Q: What does PET-OMat-S (machine-learned potential) give for RhCo₃Sb₈ (P1)?
A: The G_VRH is 54.79 GPa, the modulus of elasticity (Hill average) is 138.9 GPa, the highest Γ-point phonon frequency of the simulation cell is 251.3 1/cm, the ΔH_mix relative to RhSb₂ (P21/c) and CoSb₂ (P21/c) is 3.813 meV per atom, the polycrystalline Poisson's ratio ν (Hill average) is 0.268 and the longitudinal acoustic velocity (polycrystalline average) is 4.570 km s⁻¹.

Q: What does DFT (PBEsol) give for CaPt5Sb (P-1)?
A: The a is 5.325 angstrom, the lattice constant b is 5.325 angstrom and the cell length c is 10.70 angstrom.

Q: What does MS-PBEl give for GaAl₄N₃As₂ (P1)?
A: The conduction-band effective mass is 0.31 m₀.

Task: estimate the r²SCAN+SOC result for the (100) CdBeSe₂ surface (Pmn2₁) (thickness t = 5.8 Å).
Answer: computed minimum direct band gap 2.565 eV

Task: estimate the PET-MAD-S 1.6 (machine-learned potential) result for Nb2VMo5 (I4/mmm).
Answer: K0 147 GPa

Task: estimate the DFT (PBEsol) result for In₂MgSiN₄ (I4̄2m).
Answer: average volume per atom 12.9 Å³/atom

Q: What does DFT (r2SCAN) give for the (101) ZnFe surface (P4/mmm) (thickness t = 10.5 Å)?
A: The WF is 4.74 eV.

Q: What does DFT (PBEsol) give for Hᵢ⁰ in Ni₄MnCa₂As₃ (P4̄m2) (vs. pure elements, 30 atoms/cell) (remark: not the ground state)?
A: The E_f is -0.42 eV.

Q: What does r²SCAN+D3(BJ) give for Teᵢ⁰ in Zn₃Se₂Te (P3m1) (vs. pure elements, 48 atoms/cell)?
A: The E_f is 3.46 eV.

Task: estimate the DFT (r2SCAN) result for Au₃SrBa₂O₆ (C2/m).
Answer: average volume per atom 22.1 Å³/atom

Task: estimate the PET-MAD-S 1.6 (machine-learned potential) result for ordered In₀.₇₅Ga₀.₂₅Sb₀.₅As₀.₅ (Amm2).
Answer: average volume per atom 31.7 Å³/atom

Q: What does DFT (r2SCAN) give for Br substituting for Se (next to 3 Bi) in a sheet of Ge2Bi2Se5 (20% Br)?
A: The computed largest energy gap near the Fermi level is 1.014 eV and the computed ε(lowest unoccupied) − ε(highest occupied) is 0.000 eV.

Task: estimate the DFT (r2SCAN) result for V_O⁰ in LaBaO (P4/nmm) (24-atom supercell).
Answer: mean outward relaxation of the nearest neighbours around the defect 0.072 angstrom and maximum host-atom displacement 0.072 angstrom

Q: What does MACE-MPA-0 (machine-learned potential) give for Ti₃WO₈ (Immm)?
A: The average volume per atom is 11.1 Å³/atom.

Q: What does DFT (PBEsol) give for Ti3Cr5 (Im-3m) (remark: doubtful)?
A: The total magnetic moment per atom is 0.27 μB per atom.

Q: What does rev-vdW-DF2 give for AlIn₂Te₃ (C2/m)?
A: The computed band-gap energy is 0.99 eV.